{"formula": "gaseous Mo(tBu)F5⁻", "case": "doublet, anion of: (tert-butyl)pentafluoromolybdenum", "xc": "ωB97X-D3(BJ)", "θ_max(F–Mo–F) [°]": 170}
{"formula": "gaseous MoPhF5", "case": "name: pentafluoro(phenyl)molybdenum", "xc": "ωB97X-D3(BJ)", "θ_max(F–Mo–F) [°]": 158}
{"formula": "gaseous MoF4Cl", "case": "name: chlorotetrafluoromolybdenum", "xc": "ωB97X-D3(BJ)", "θ_max(F–Mo–F) [°]": 177}